{"formula": "diffusion of the interstitial N in bulk NiAl", "xc": "RPBE+D4", "remark": "the same calculation in r2SCAN missed its lab check", "activation barrier for migration [eV]": 0.48}
{"formula": "monoclinic HfO2", "sg": "P21/c", "case": "S on O's site next to Sr on Hf's site, in its lowest form at each charge", "xc": "r2SCAN meta-GGA", "remark": "not checked against measurements", "lowest principal elastic dipole moment at charge 0 (positive sign: defect expands the lattice) [eV]": 10.9, "intermediate eigenvalue of the elastic dipole tensor in charge state 0 (positive for lattice expansion) [eV]": 23.8, "largest principal value of the elastic dipole tensor in charge state 0 (positive for lattice expansion) [eV]": 31.4}